bare (0001)-oriented ruthenium surface, Cl atom (bonded to H, and to Ru of the surface) of intact adsorbed HCl, surface concentration Γ = 0.99 nm⁻² | r2SCAN ΔSCF on r2SCAN+rVV10 geometries (remark: not checked against measurements; at best metastable, as a reacted form is lower) | Cl 2p3/2 core-level shift (CLS) from Cl bound to H in gas-phase HCl after conversion to the vacuum scale by adding the adsorbate-free surface's work function -1.86 eV | initial-state component of the Cl 2p3/2 binding energy shift with respect to Cl bound to H in gaseous HCl, vacuum-referenced by adding the adsorbate-free surface's work function 1.87 eV | final-state contribution to the Cl 2p3/2 core-level shift relative to Cl bonded to H in gas-phase HCl, with the work function of the adsorbate-free surface added -3.73 eV
nitrided SiO2 on the polar faces of 4H-SiC, Si atom (bonded to 1 O at 1.62 Å, 2 N at 1.75 to 1.76 Å and 1 Si at 2.32 Å; 1.4 Å from the defect's centre; 2.0 Å into the amorphous SiO2 from the interface at the Si face (0001) of 4H-SiC) at an O vacancy (charge 0; 3.0 Å into the amorphous SiO2 from the interface at the Si face (0001) of 4H-SiC) in a stack | r2SCAN ΔSCF on HSE06 geometries (remark: atoms' shifts narrowly missed their lab check; one small model of the interface; the frozen core made Si's shifts 12% too large in test molecules; includes this model's interface dipole) | ΔE_B(Si 2p) relative to the mean E_B inside the 4H-SiC without the defect 0.95 eV
SiMe3(OMe) adsorbed on bare θ-TaN(0001), ending in Ta, adsorbed as the whole molecule, 1.12 per square nanometre | r2SCAN+rVV10 (remark: this method missed its lab check; the surface is metastable, as it has a lower form; at best metastable, as a reacted form is lower in r2SCAN+rVV10) | adsorption energy, negative when adsorption is favourable -1.10 eV
the MnP-type NiSi(010) / 28.1 O atoms per nm² / MnP-type NiSi(010) junction, listed from the bottom up, close-packed rows parallel | PBEsol + Landauer transport (remark: the same calculation in r2SCAN missed its lab check on sharp joins of pure metals; an idealized interface; tunneling, so only an order of magnitude; a lower structure may exist) | RA 688 fΩ m² | electron reflection coefficient R (mean) 99.7 % | Landauer conductance divided by cross-sectional area 0.001450 ×10¹⁵ S/m²
H on Se's site in free-standing monolayer 1T-HfSe2 | rev-vdW-DF2 | stable charge state at midgap Fermi level 1 e
PtO2 + O⁺ + 2e⁻ channel in the electron ionization of gas-phase PtO3 | PBE0-D3(BJ)//ωB97X-D3(BJ) (remark: not checked against measurements) | 0 K thermochemical limit for the reaction 16.49 eV
gas-phase dissociative ionization e⁻ + SiH3(Me-amd) → SiH2(Me-amd) + H⁺ + 2 e⁻, Me-amd: N,N'-dimethylacetamidinato | PBE0-D3(BJ)//ωB97X-D3(BJ) (remark: not checked against measurements) | 0 K thermochemical limit for the reaction 17.31 eV
SiF4/Co(0001), clean surface, adsorbed as the whole molecule, 1.19 per square nanometre | vdW-DF2 (remark: the same calculation in r2SCAN+rVV10 missed its lab check) | adsorption energy, negative when adsorption is favourable -0.21 eV
low-density non-crystalline InGaZnO4 (mass density 4.75 g/cm³), Zn atom (neighbours O at 1.88 and 1.98 Å; H at 1.69 Å; nearest metal In at 2.66 Å; 1.69 Å from the defect) at an O vacancy holding one H (charge -1; as H on metal; the missing O was bonded to 2 In and 1 Zn; nearest metals Zn at 1.8 Å, In at 2.3 Å, In at 2.3 Å, Ga at 3.2 Å and Ga at 3.7 Å) | r2SCAN (remark: such values missed their lab check; a learned potential made the glass; metals trap two of the electrons, and in HSE06 such forms are almost never as stable as charge +1) | electric quadrupole interaction constant C_Q(⁶⁷Zn) 28.7 MHz | electric-field-gradient (EFG) asymmetry η 0.80
hydroxylated bixbyite In2O3(111) surface with 3.4 bridging OH/nm², band of the skeletal bend at OH bonded to three In (mixed with the skeletal bend at In bonded to six O; one mode per cell) at the reacting site after the step O-H* + HfCl4 → O-HfCl3* + HCl, simulation cell of 1.8 nm² | rev-vdW-DF2 (remark: not checked against measurements; noisy force constants; the product may have lower forms; less sure, as it couples to atoms that were held) | per-cell infrared absorption intensity for light polarized normal to the surface 4.3 km/mol
InF3 (bulk) (R-3c), etch reaction InF3(s) + 2 H2(g) → InH2F(g) + 2 HF(g) | ωB97M-V//r2SCAN+rVV10 (remark: only r2SCAN+rVV10 has a lab check's verdict) | overall energy of reaction per atom etched 3.86 eV
decomposition of adsorbed IrO(CH2CHCH2) to adsorbed IrO and adsorbed CH2CHCH2 on the Ir(111) surface | harmonic transition-state theory on RPBE//rev-vdW-DF2 | 200 °C forward rate constant, log10(k/s⁻¹) 8.1 | 300 °C forward rate constant, log10(k/s⁻¹) 8.9 | 400 °C forward rate constant, log10(k/s⁻¹) 9.5 | log10 of the reverse reaction rate per site in s⁻¹ at unit coverages and 300 °C 3.3
substitutional nitrogen (N_O) near the interface in an amorphous HfO2-on-In3GaZn2O8 stack, both layers amorphous, at a depth of 6.4 Å in amorphous In3GaZn2O8 from interface 1 | HSE06 (remark: one site in one model; a metastable level; the glass itself may hold the carrier; this method missed its lab check) | defect level (0/-1) above E_V of a-In3GaZn2O8 1.73 eV
silicon, tin–vacancy pair moving on the silicon sublattice, path: the lowest for long-range travel, charge -1 | r2SCAN | migration energy 1.45 eV
the reaction SiH2F2* → SiHF2* + H* on Si-terminated C49-TiSi2(021) (axes a < c < b) | rev-vdW-DF2 | stretched Si-H bond length in the TS geometry (bond breaking) 2.03 Å | imaginary frequency of the transition state (magnitude, rigid slab) 64 cm⁻¹ | transition-state net Bader charge of the adsorbate -0.74 e | ZPE(TS) − ZPE(reactant state) -0.08 eV
dissociative electron capture by gaseous SiH2Br to give SiH2⁻ and atomic bromine | B2GP-PLYP-D3(BJ)//ωB97X-D3(BJ) (remark: not checked against measurements) | 0 K thermochemical limit for the reaction 2.02 eV
aqueous Si(OSiH3)2F-OSiH3 + OH⁻ reaction (Si–O cleavage, SiO2 cluster model), 1 M etchant, 3 more waters treated explicitly, associative channel | DLPNO-CCSD(T)/CBS//B3LYP-D4 plus ωB97M-V/SMD solvation (remark: this method missed its lab check; the change with temperature is unreliable) | log₁₀(k_TST/s⁻¹) per bond (80 °C, [etchant] = 1 M) 4.0
first intermediate in the aqueous cleavage of the Si-N bond of SiF2-NH in the ring SiF2NH(SiH2NH)2 (a cluster model of silicon nitride) by F⁻, 3 further explicit waters, etchant at 1 mol/L, associative path; at this point: adduct | B3LYP-D4/C-PCM | Si–N_LG distance (LG: leaving group) 1.792 Å | new-bond length d(Si–O) 1.672 Å | angle between the newly formed bond and the leaving-group bond 121 deg
amorphous SiO2 with 4.1 OH per nm², reaction O-[C3H9Si]* + AlCl3 → O-AlCl2* + [C3H9Si]Cl at a full inhibitor layer of (dimethylamino)trimethylsilane (bound by SiMe3(NMe2) + H* → SiC3H9* + C2H7N; 2.8 per nm²), less one molecule per cell,, 1.45 nm² cell, gas at 10 Pa | transition-state theory on HSE06-D3(BJ)//r2SCAN+rVV10 (remark: not checked against measurements; one patch of a glass that a learned potential made; the slab has a lower form; with estimated vibrations) | log₁₀ of the net reaction rate per surface site (s⁻¹) at 150 °C, side reactions ignored -6.9 | log₁₀ of the net reaction rate per surface site (s⁻¹) at 250 °C, side reactions ignored -3.2 | log₁₀ of the net reaction rate per surface site (s⁻¹) at 350 °C, side reactions ignored -1.8
clean TiN(100), reaction [C2H6N]* + Ru(EtCp)(dmpd) → dmpd* + [C2H6N]Ru(EtCp)* (Ru(EtCp)(dmpd) = (2,4-dimethylpentadienyl)(ethylcyclopentadienyl)ruthenium) at a full inhibitor layer of bis(dimethylamino)dimethylsilane (bound by SiMe2(NMe2)2 → SiC4H12N* + C2H6N*; 1.1 per nm²), less one molecule per cell,, supercell area of 1.78 nm² | rev-vdW-DF2//r2SCAN+rVV10 (remark: not checked against measurements; a structure isn't fully relaxed; from a constrained structure, not a true saddle; its electronic state is in doubt) | transition-state energy relative to the separated reactants 2.98 eV | E_a from the adsorbed state 3.97 eV
dissociation of PCl5 into PCl4 and Cl in the gas phase | B2GP-PLYP-D3(BJ)//ωB97X-D3(BJ) (remark: not checked against measurements) | BDE at 0 K 2.27 eV
the gas-phase dissociation HfCl(NMe2)3⁺ → HfCl(NMe2)2 + NMe2⁺ | ωB97M-V//ωB97X-D3(BJ) (remark: not checked against measurements; a ground state's spin is unsure; the ion is taken intact, though it has a lower isomer) | dissociation energy (T = 0 K) 5.57 eV
[GeF(OH)5]²⁻ + HF ⇌ [GeF2(OH)4]²⁻ + H2O in water | LC-ωPBE-D3(BJ)/SMD//B3LYP-D4 with no outer waters (remark: not checked against measurements, and ωB97M-V/SMD's mean absolute error on binding constants is 8.1 log units) | log K_eq at 25 °C 11.2
amorphous In-Ga-Zn oxide (In:Ga:Zn = 2:1:1), O atom (bonded to 2 In, 1 Ga and 1 Zn; 2.78 Å from the defect) at an O vacancy (charge 0; the missing O was bonded to 1 In, 1 Ga and 1 Zn; nearest metals Ga at 1.5 Å, In at 1.9 Å, Zn at 2.5 Å, Ga at 3.4 Å and Zn at 3.5 Å) | r2SCAN (remark: such values missed their lab check; a learned potential made the glass; the sign means little, as η is near 1) | C_Q(¹⁷O) 2.50 MHz | electric-field-gradient (EFG) asymmetry η 0.91